Simulation summary

compound & system & theory & nearest-neighbor distance averaged over all atoms [Å] & slab thickness d between the centres of the outermost atoms [Å] & minimum interatomic distance [Å] \\
\hline
B1 zinc monoxide & (001) slab, film 10.7 angstroms in thickness & DFT-PBEsol & 2.122 & 8.573 & 2.104 \\